DFT results

According to PBE, intermetallic SmRu₃ (space group Pm3̄m) has a volume of 17 Å³ per atom.

According to r2SCAN+rVV10, thallium fluoride (Tl₃F₇) (space group C2/c) has an energy of formation of -2.0 eV per atom.

According to HSE06, BiSI (space group F4̄3m) has a calculated band gap of 2.6 eV. As measured, BiSI (Pnma) has an optical gap of 1.64 eV (optical absorption).

According to r2SCAN+rVV10, intermetallic Sr₂AuBi (space group Fm3̄m) has a bulk modulus of 41 GPa.

At the HSE06 level, barium cerium tantalum nitride (Ba₂CeTa₂N₆) (space group I4/mmm) shows a calculated least direct gap of 1.96 eV.

According to r²SCAN, lithium nickel manganese oxide (Li₃Ni₃MnO₈) (space group C2/m) has an energy of formation of -1.6 eV per atom.

According to HSE06, rubidium nickel sulfide (Rb₂Ni₃S₄) (space group Fmmm) has a calculated least direct gap of 2.60 eV.

At the r²SCAN level, manganese titanium telluride (Mn₃TiTe₄) (space group P3̄m1) shows a net moment of 0.0 μB per atom.

At the r²SCAN level, Ca2Ir2Zn2B (space group I4/mmm) shows a volume of 19 Å³ per atom.

According to PBE, nickel phosphide (Ni₄P) (space group Cmcm) has a volume of 11 Å³ per atom.

According to r2SCAN+rVV10, mercury zinc chloride (HgZn₂Cl₆) (space group C2/m) has a calculated band gap of 2.3 eV.

According to r2SCAN+U+rVV10, RbCrCl3 (space group C2/m) has a volume of 26 Å³ per atom.

According to r2SCAN+D4, SeOBr₂ (space group Cm) has a volume of 33 Å³ per atom.

At the r²SCAN level, iridium palladium boride (Ir₂PdB₃) (space group P6₃/mmc) shows a density of 13.49 g/cm³, an energy above competing phases of 138 meV/atom, a cohesive energy of 6.26 eV/atom and a states at Fermi level of 0.38 per eV per atom.

At the r²SCAN level, cesium bismuth copper iodide (Cs₂BiCuI₆) (space group R3m) shows a net moment of 0.0 μB per atom.

At the r2SCAN+U level, CrKN₂F₄ (space group I4̄m2) shows a density of 2.70 g/cm³ and an energy above competing phases of 218 meV/atom.

At the r²SCAN level, cubic double perovskite NbYBa₂O₆ shows an energy of formation of -3.4 eV per atom.

According to r²SCAN, CaAu3Si2 (space group P6/mmm) has a density of 9.93 g/cm³, a cohesive energy of 3.86 eV/atom and a states at Fermi level of 0.32 per eV per atom.

According to HSEsol, cesium aluminum telluride (CsAlTe₂) (space group I4̄2d) has a calculated least direct gap of 3.03 eV, a density of 4.48 g/cm³ and an energy above competing phases of 56 meV/atom.

At the DD-r2SCANH with spin-orbit coupling level, cesium tin iodide (CsSnI₃) (space group Pnma) shows a calculated band gap of 1.1 eV.

According to PBEsol+DMFT at 600 K, magnesium manganese vanadium telluride (MgMnVTe₃) (space group Pmmn) (double counting: following, kelvin: 600) has a magnetic ions' share of the states at the poorer edge of the gap by DMFT, taken as 0 if there is no gap or a wide band sets it of 0.0 %.

At the r²SCAN level, intermetallic LiGdCd₂ (space group P4/mmm) shows a net moment of 0.0 μB per atom.

At the HSE06 level, Na2BeF4 (space group Fd-3m) shows a calculated least direct gap of 9.46 eV.

At the r²SCAN level, potassium zinc sulfide (K₄ZnS₃) (space group Cm) shows a calculated least direct gap of 2.60 eV.